DFT results

harmonic transition-state theory on RPBE//rev-vdW-DF2 run on decomposition of adsorbed Al(CH3)2Cl to adsorbed Al(CH3)Cl and adsorbed CH3 on the Ni(111) surface (remark: a bond is so stretched that an adsorbate may be little more than its pieces; a pose with a barely broken bond is lower; it probably has a faster way to split) finished: log10 of the forward rate constant in s⁻¹ (200 °C) = 12.3, log10 of the forward rate constant in s⁻¹ (300 °C) = 12.2, log10 of the forward rate constant in s⁻¹ (400 °C) = 12.2
PBE0-D3(BJ)/SMD//B3LYP-D4 run on the aqueous cleavage of the Si-O bond of Si(OSi(OH)3)2F-OSi(OH)3 (a cluster model of SiO2) by water (helped by H3PO4), 3 further explicit waters, etchant at 1 mol/L, associative path (remark: this method missed its lab check; in ωB97M-V/SMD it lies below a neighboring minimum, so is no barrier from that side) finished: Gibbs energy of the first transition state relative to the separated reactants (Si-O forms, 25 °C) = 51.8 kJ/mol, Gibbs energy of the second transition state relative to the separated reactants (H transfer, 25 °C) = 52.8 kJ/mol, Gibbs energy of the third transition state relative to the separated reactants (H transfer, 25 °C) = 51.4 kJ/mol
transition-state theory on r²SCAN+rVV10 run on clean Ru(0001), reaction EtI → I* + C2H5* (EtI = iodoethane), 1.01 nm² cell, gas at 10 Pa (remark: this method missed its lab check on sticking probabilities; with estimated vibrations) finished: log10 of the net rate per site in s⁻¹, ignoring competing reactions (150 °C) = 4.3, log10 of the net rate per site in s⁻¹, ignoring competing reactions (250 °C) = 4.3, log10 of the net rate per site in s⁻¹, ignoring competing reactions (350 °C) = 4.2, log10 of the net rate per site in s⁻¹, ignoring competing reactions (450 °C) = 4.2
HSE06 run on N substituting for O in amorphous Al2O3 sandwiched between Ru(0001) electrodes, 1.4 Å from the electrode's outer plane at interface 1, at a site bonded to 2 Al + 1 Ru, 10.5×10¹³ per cm² (remark: one site in one model; the defect moves or rebonds away from this site; run without spin) finished: number of Bader electrons that the electrode gains from the defect = 0.25, Bader charge of the N atom = -1.26 e
r²SCAN+rVV10 run on uncovered, distorted (100) face of TaN in its cubic phase, surface Ta atom (bonded to 5 N, and to 2 C of the adsorbate; 0.6 Å below the adsorbate-free surface's top heavy atom) beside intact adsorbed aniline, coverage 0.65 per nm² (remark: the thin slab distorts; the surface is metastable, as it has a lower form) finished: shortest bond length Ta-N = 2.19 Å, longest bond length Ta-N = 2.35 Å, shortest bond length Ta-C (to the adsorbate) = 2.43 Å, longest bond length Ta-C (to the adsorbate) = 2.74 Å
CCSD(T)//ωB97X-D3(BJ) run on gas-phase ion-pair formation e⁻ + ScCl2(OMe) → ScCl2⁻ + OCH3⁺ (rearranged) + e⁻ (remark: not checked against measurements; spin-contaminated) finished: thermochemical threshold energy at 0 K = 10.89 eV
PBEsol ΔSCF on r²SCAN+rVV10 geometries run on aminated monoclinic HfO2(001), with 3.8 bridging NH2 and 3.8 bridging OH per nm², Cl atom (in ClMoO2; bonded to Mo; accepting an H bond from N) of the adsorbed product of the step N-H* + MoO2Cl2 → N-MoO2Cl* + HCl, coverage 0.95 per nm² (remark: not checked against measurements; the surface is metastable, as it has a lower form; the product may have lower forms) finished: core-level Cl 2p3/2 binding-energy shift (relative to Cl bonded to Mo in gaseous MoO2Cl2) = -3.60 eV
LAK on r²SCAN geometries run on a-InGaZnO4 model prepared by cooling at 270 K/ps, Ga atom (bonded to 4 O; 1.70 Å from the defect) at an O vacancy (charge +2; the missing O was bonded to 1 In, 1 Ga and 1 Zn; nearest metals Ga at 1.7 Å, Zn at 2.4 Å, In at 2.9 Å, Zn at 3.1 Å and In at 3.6 Å) (remark: such values missed their lab check; a learned potential made the glass; the structure isn't a minimum in HSE06) finished: quadrupole coupling C_Q of ⁷¹Ga = 19.2 MHz
r²SCAN+rVV10 run on rutile TiO2 supercell (8 formula units) containing 1 oxygen vacancy and 2 Al substituting for Ti, lowest arrangement found, (110) film strained 50% of the way to the lattice of MoO2, space group Cm, the ideal rutile cell's axes a ≤ b (remark: not checked against measurements; undoped rutile TiO2 comes out much too soft; includes local shifts around the defects) finished: mean polar displacement of Ti along a = 0.026 Å, mean polar displacement of Ti along b = 0.026 Å, mean polar displacement of Ti along c = 0.035 Å
r²SCAN+rVV10 run on restructured hydroxylated hexagonal La2O3(0001) carrying OH, following ligand exchange of 10.0 OH nm⁻² for Cl, reaction OH(surface) + 1/2 Cl2(g) → Cl(surface) + 1/2 O2(g) + 1/2 H2(g), 1.20 nm² cell (remark: not checked against measurements; a rebuilt layer, which a real surface needn't reach) finished: mean reaction energy (from zero up to this coverage) = 0.82 eV
r²SCAN on HSE06 geometries run on β-silicon nitride [P6_3/m], Y at the Si position (YSi), charge -2, spin 1/2, about Cs symmetry, nucleus: Si with 4 N at 1.72 to 1.73 Å, 7.39 Å from the atom with the most spin (remark: this charge is never the stable one) finished: net spin on the atom (in its Voronoi cell) = 0.004 electrons
PBEsol run on asymmetric 44.4° grain boundary (1 -11 5)/(-1 -1 1) (Σ21) in CsCl-type RhAl (remark: not checked against measurements) finished: grain boundary energy = 1.64 J/m²